With DFT-r2SCAN, we obtain for Mg on the Ti site in TiPdSi (Pnma) (substituted fraction x = 1/8) an energy of substitution of 1.3 eV. Calculations on the (11-20) surface of Pb4SnS4Te (R3m) (6.3 Å film) with HSE03 yield an ionisation energy of 4.7 eV. Calculations on SrCuInS3 (P21/m) with SevenNet-0 (machine-learned potential) yield an average volume per atom of 22 Å³ per atom. With DFT-r2SCAN, we obtain for neutral Sc on the Ir site (site 1 of 3) in Sr2ScIr4Ge3 (P-4m2) (30-site supercell) a DOS within ~0.4 eV of EF of 0.468 states/eV per atom. Calculations on the (110) surface of Zr3Mn2Zn (P4/mmm) (9.0 Å film) with DFT-PBEsol yield a DOS within ~0.2 eV of EF of 1.140 states/eV per atom, a spin polarization ratio near the Fermi energy of -44.47 % and a maximum local spin moment of 2.183 Bohr magnetons. With revPBE0, we obtain for ordered Sn0.5Si0.5BiTe3 (P31m) a computed band-gap energy of 1.5 eV. With r2SCAN+SOC, we obtain for neutral Ag on the Pd site in WPd2Ag (P4/mmm) (32-site supercell) a DOS within ~0.4 eV of EF of 0.513 states/eV per atom. Calculations on the (100) surface plane of KSr2RuO5 (Immm) (7.7 Å thick) with MACE-MPA-0 (machine-learned potential) (remark: not the ground state) yield a surface energy γ of 0.7 J/m^2. With DFT-r2SCAN, we obtain for the (110) surface of Pt4NiAg (P4/mmm) (5.8 Å film) (remark: doubtful: it includes the strain energy of another functional's geometry) a surface energy γ of 2.0 J/m^2. Calculations on H on the O site (site 1 of 2) in Sr2MnAsO6 (I4/m) (substituted fraction x = 1/24) with DFT-r2SCAN (remark: doubtful: the cell isn't fully relaxed) yield a total magnetization of the cell of 17 Bohr magnetons and a maximum local spin moment of 3.687 Bohr magnetons. Calculations on a neutral Sn vacancy (site 1 of 3) in ordered Sn0.375Ge0.625Se0.125Te0.875 (P1) (32-site supercell) with DFT-HSE06 yield a computed largest eigenvalue gap in the neighborhood of the Fermi level of 0.365 eV and a computed HOMO-LUMO energy gap ΔEHL of 0.000 eV. With DFT-r2SCAN, we obtain for Ca2Pt2In3Sn (Cm) a DOS within ~0.4 eV of EF of 0.344 states/eV per atom.